First-principles data

crystal	space group	case	functional	θ_D^el [K]
BiNbO4	Cmcm	-	PET-MAD-S 1.6 (machine-learned potential)	265.1
Nb2Rh2SbTl	I-42d	-	DFT (PBEsol)	305.5
Mo4SiGe	Pmc21	-	DFT (PBEsol)	349.6
Ti3NbC3	Cmcm	-	r2SCAN meta-GGA	736.1
Ir2PdZr	P4/mmm	-	DFT (PBEsol)	398.0
ordered Sn0.0625Ge0.125Si0.8125	P-42m	-	DFT (PBEsol)	508.5
NbNi3	P63/mmc	-	SevenNet-l3i5 (machine-learned potential)	308.3
GaAl2P3	P3m1	-	r2SCAN meta-GGA	518.5
AuOsSc2	P4/mmm	-	r2SCAN meta-GGA	286.5
TlIrS2	P63/mmc	on the lattice of CsIrS2	HSE06 hybrid DFT	194.4
Ag7Ga	Pmmm	-	DFT (PBEsol)	201.9
Y3ScAl4O12	Pm	-	DFT (PBEsol)	738.9